At the r²SCAN level, MgPtGa$_{4}$ (space group Cmcm, #63) shows an average Bader volume per Mg atom of 6.7 Å^3, an average Bader volume per Pt atom of 25.2 Å^3 and an average Bader volume per Ga atom of 18.4 Å^3.
At the r²SCAN level, Ca$_{3}$Ni$_{6}$Zn$_{2}$ (space group Im-3m, #229) shows an average Bader volume per Ca atom of 13.9 Å^3, an average Bader volume per Ni atom of 15.4 Å^3 and an average Bader volume per Zn atom of 17.2 Å^3.
At the r²SCAN level, Ni2Pd3Pt (space group C2/m) shows an average Bader volume per Ni atom of 10.6 Å^3, an average Bader volume per Pd atom of 14.9 Å^3 and an average Bader volume per Pt atom of 16.8 Å^3.
According to r²SCAN, Na2Lu2B2TeO10 (space group P21/c) has an average Bader volume per Na atom of 8.6 Å^3, an average Bader volume per Lu atom of 11.8 Å^3, an average Bader volume per B atom of 1.5 Å^3, an average Bader volume per Te atom of 8.4 Å^3 and an average Bader volume per O atom of 14.6 Å^3.
At the r2SCAN+rVV10 level, C$_{2}$H$_{3}$CuN$_{4}$S (space group P2$_{1}$/c, #14) shows an average Bader volume per Cu atom of 13.3 Å^3, an average Bader volume per C atom of 8.0 Å^3, an average Bader volume per N atom of 10.8 Å^3, an average Bader volume per H atom of 5.5 Å^3 and an average Bader volume per S atom of 23.6 Å^3.
According to r²SCAN, Na$_{2}$Fe$_{2}$OSe$_{2}$ (space group I4/mmm, #139) has an average Bader volume per Na atom of 9.2 Å^3, an average Bader volume per Fe atom of 10.9 Å^3, an average Bader volume per O atom of 12.2 Å^3 and an average Bader volume per Se atom of 34.8 Å^3.
According to r²SCAN, Hf$_{4}$SiN$_{2}$ (space group Cmcm, #63) has an average Bader volume per Hf atom of 13.9 Å^3, an average Bader volume per Si atom of 22.5 Å^3 and an average Bader volume per N atom of 12.3 Å^3.
At the r²SCAN level, YAuSe$_{2}$ (space group Pc, #7) shows an average Bader volume per Y atom of 15.3 Å^3, an average Bader volume per Au atom of 22.8 Å^3 and an average Bader volume per Se atom of 28.2 Å^3.
According to r²SCAN, LaZrIn6 (space group P4/mmm) has an average Bader volume per La atom of 23.1 Å^3, an average Bader volume per Zr atom of 18.6 Å^3 and an average Bader volume per In atom of 25.9 Å^3.
At the r²SCAN level, MnNi$_{3}$Cu (space group C2, #5) shows an average Bader volume per Mn atom of 10.5 Å^3, an average Bader volume per Ni atom of 11.6 Å^3 and an average Bader volume per Cu atom of 11.6 Å^3.
According to r²SCAN, Sc3ZrCu4 (space group P4/mmm) has an average Bader volume per Sc atom of 11.6 Å^3, an average Bader volume per Zr atom of 16.0 Å^3 and an average Bader volume per Cu atom of 21.4 Å^3.
At the r²SCAN level, BaSr2PtO6 (space group P21/c) shows an average Bader volume per Ba atom of 23.2 Å^3, an average Bader volume per Sr atom of 17.2 Å^3, an average Bader volume per Pt atom of 11.3 Å^3 and an average Bader volume per O atom of 14.7 Å^3.
According to r²SCAN, Ta$_{2}$Nb$_{2}$Rh (space group I4/mmm, #139) has an average Bader volume per Ta atom of 16.5 Å^3, an average Bader volume per Nb atom of 16.6 Å^3 and an average Bader volume per Rh atom of 19.3 Å^3.
According to r²SCAN, Au3GaBi2 (space group Imm2) has an average Bader volume per Au atom of 22.9 Å^3, an average Bader volume per Ga atom of 14.5 Å^3 and an average Bader volume per Bi atom of 25.4 Å^3.
According to r²SCAN, Sr$_{2}$AlSi (space group P2$_{1}$/m, #11) has an average Bader volume per Sr atom of 22.7 Å^3, an average Bader volume per Al atom of 33.0 Å^3 and an average Bader volume per Si atom of 43.9 Å^3.
According to r²SCAN, Y$_{2}$Ni$_{9}$Ga (space group Cmmm, #65) has an average Bader volume per Y atom of 14.2 Å^3, an average Bader volume per Ni atom of 13.3 Å^3 and an average Bader volume per Ga atom of 14.1 Å^3.